Computed values

4H-SiC (P6_3mc), vanadium-for-silicon substitution complexed with a scandium-for-silicon substitution, Si(k) and Si(k) sites, total magnetization 1 μ_B (q = -1) and 2 μ_B (q = -2) | DFT-r2SCAN (remark: the pair isn't bound at some charges; such values missed their lab check) | full width at half maximum of the emission band at 0 K for hole capture at charge -2 0.40 eV